Within MACE-MPA-0 (machine-learned potential), Al₄CdAs₄Se [R3m] (remark: without LO-TO splitting) is found to have a highest zone-center phonon frequency of 349 cm⁻¹.
Within PET-MAD-S 1.6 (machine-learned potential), GaY₆As₂ [P6̄2m] (remark: without LO-TO splitting) is found to have a highest zone-center phonon frequency of 198 cm⁻¹.
MnBa₃Sb₂O₆ [P3̄m1] was studied in PBEsol (remark: without LO-TO splitting), where its highest zone-center phonon frequency equals 486 cm⁻¹.
CuAg₅ [P4/mmm] was studied in EAM (force field) (remark: without LO-TO splitting), where its highest zone-center phonon frequency equals 192 cm⁻¹.
Within PET-OMat-S (machine-learned potential), Zn₂AuNi₃ [P4/mmm] (remark: without LO-TO splitting) is found to have a highest zone-center phonon frequency of 233 cm⁻¹.
Ru₃Sc₄Si [P4/mmm] was studied in SevenNet-l3i5 (machine-learned potential) (remark: without LO-TO splitting), where its highest zone-center phonon frequency equals 306 cm⁻¹.
Within MACE-MPA-0 (machine-learned potential), PdGeBi [C2/m] (remark: without LO-TO splitting) is found to have a highest zone-center phonon frequency of 194 cm⁻¹.
Within rVV10, Ag2RhCl6 [R-3] (remark: without LO-TO splitting) is found to have a highest zone-center phonon frequency of 297 cm⁻¹.
Ga₄CoCa [Pmma] was studied in SevenNet-l3i5 (machine-learned potential) (remark: without LO-TO splitting), where its highest zone-center phonon frequency equals 300 cm⁻¹.
Within r²SCAN, CoPS [Pca2₁] (remark: without LO-TO splitting) is found to have a highest zone-center phonon frequency of 486 cm⁻¹.
Within PET-OMat-S (machine-learned potential), AlZn₄La₅ [P4/mmm] (remark: without LO-TO splitting) is found to have a highest zone-center phonon frequency of 201 cm⁻¹.
SnInCu [P4₂/mmc] was studied in MACE-MPA-0 (machine-learned potential) (remark: without LO-TO splitting), where its highest zone-center phonon frequency equals 132 cm⁻¹.
CdPb₄S₅ [Immm] was studied in PET-MAD-S 1.6 (machine-learned potential) (remark: without LO-TO splitting), where its highest zone-center phonon frequency equals 247 cm⁻¹.
AgNbHf₂ [P4/mmm] was studied in SevenNet-l3i5 (machine-learned potential) (remark: doubtful: it relaxed to a cell whose proportions differ from the given one's by over 8%; without LO-TO splitting), where its highest zone-center phonon frequency equals 184 cm⁻¹.
MoV₂Nb₈ [C2/m] was studied in PBEsol (remark: without LO-TO splitting), where its highest zone-center phonon frequency equals 226 cm⁻¹.
hR24-WB₃ [R3̄m] was studied in PBEsol (remark: without LO-TO splitting), where its highest zone-center phonon frequency equals 980 cm⁻¹.